amorphous HfO2 with 6.7 OH/nm², reaction O-[C8H11O2Si]* + HfCp(NMe2)3 → O-Hf(C5H5)(NMe2)2* + [C8H11O2Si]NMe2* (HfCp(NMe2)3 = (cyclopentadienyl)tris(dimethylamido)hafnium) at a full inhibitor layer of trimethoxy(phenyl)silane (bound by SiPh(OMe)3 + H* → SiC8H11O2* + CH4O; 2.5 per nm²), less one molecule per cell,, 1.19 nm² cell by r2SCAN+rVV10 (remark: an unconfirmed saddle; one patch of a glass that a learned potential made; other bonds change too; the reference layer relaxed to a lower form) -> reacting Si-N distance at the transition state 1.80 Å, reacting Hf-O distance at the transition state 2.07 Å, reacting Si-O distance at the transition state 2.52 Å, reacting Hf-N distance at the transition state 2.51 Å